Calculated properties

[r2SCAN meta-GGA] BaLa4Si3O13 (space group No. 173) (remark: signs depend on the cell's orientation): piezoelectric stress coefficient (e14) = 0.37 C/m², piezoelectric stress coefficient (e15) = 0.27 C/m², piezoelectric stress coefficient (e31) = 0.10 C/m², piezoelectric stress coefficient (e33) = -0.19 C/m²
[r2SCAN+rVV10 and r2SCAN] ZnIn2S4 (space group No. 186) (remark: signs depend on the cell's orientation): piezoelectric stress coefficient (e15) = -0.08 C/m², piezoelectric stress coefficient (e31) = -0.33 C/m², piezoelectric stress coefficient (e33) = -1.09 C/m²